First-principles data

r2SCAN+rVV10 gives tetragonal Ta2Si (112) on a rhombohedral Ga2O3 (0001) substrate a minimum atom–atom distance between film and substrate of 2.15 Å and an interface dipole potential of 0.07 eV.
r2SCAN+rVV10 gives B2 NdHg (110) on a cubic AlSb (110) substrate a minimum atom–atom distance between film and substrate of 2.75 Å and an interface dipole potential of -0.76 eV.
r2SCAN+rVV10 gives cubic TiIr3 (100) on a cubic ScNiBi (100) substrate a minimum atom–atom distance between film and substrate of 2.44 Å and an interface dipole potential of 1.34 eV.
r2SCAN+rVV10 predicts that monoclinic Pd7Se2 (001) on a hexagonal MoSe2 (0001) substrate has a minimum atom–atom distance between film and substrate of 2.48 Å and an interface dipole potential of 0.04 eV.
r2SCAN+rVV10 predicts that cubic LaB6 (111) on a cubic ZnGa2O4 (111) substrate has a minimum atom–atom distance between film and substrate of 1.59 Å and an interface dipole potential of 2.11 eV.
r2SCAN+rVV10 predicts that hexagonal ScB2 (0001) on an orthorhombic RuAs2 (001) substrate has a minimum atom–atom distance between film and substrate of 2.13 Å and an interface dipole potential of 1.04 eV.
r2SCAN+rVV10 gives orthorhombic ScAlN2 (010) [wurtzite (10-10)] on a cubic In2O3 (100) substrate a minimum atom–atom distance between film and substrate of 1.96 Å.
r2SCAN+rVV10 gives hexagonal Zr (0001) on a tetragonal CuAlSe2 (101) substrate a minimum atom–atom distance between film and substrate of 2.65 Å and an interface dipole potential of 0.28 eV.
r2SCAN+rVV10 predicts that body-centered cubic Ra (100) on a tetragonal Ba3SiO5 (001) substrate has a minimum atom–atom distance between film and substrate of 2.66 Å and an interface dipole potential of 2.80 eV.
r2SCAN+rVV10 predicts that tetragonal HfSiS (001) on a monoclinic Ca3V2O8 (100) substrate has a minimum atom–atom distance between film and substrate of 2.20 Å and an interface dipole potential of 1.47 eV.
r2SCAN+rVV10 predicts that face-centered cubic Ag (111) on a low-temperature CrI3 (0001) substrate has a minimum atom–atom distance between film and substrate of 2.88 Å and an interface dipole potential of -0.57 eV.
r2SCAN+rVV10 predicts that P21/c Co2Al9(001) on P213 FeSi(100) has a minimum atom–atom distance between film and substrate of 2.19 Å and an interface dipole potential of -0.24 eV.